How well do first-principles methods describe MnSeO4 (Cmcm)?

Density: calculated: HSE06 4.07 g/cm³; rev-vdW-DF2 4.183 g/cm³; r2SCAN+rVV10 4.28 g/cm³; PBE 4.01 g/cm³; r2SCAN+U+rVV10 4.23 g/cm³; r2SCAN+U 4.14 g/cm³; r2SCAN 4.169 g/cm³ | measured: 4.175 g/cm³ (α, NiSO4 type, X-ray density); 4.311 g/cm³ (α, NiSO4 type, X-ray density)
Néel temperature: calculated: r2SCAN+U fit to orders, Monte Carlo 25 K; r2SCAN+U 26 K | measured: 20.5 K (α, NiSO4 type)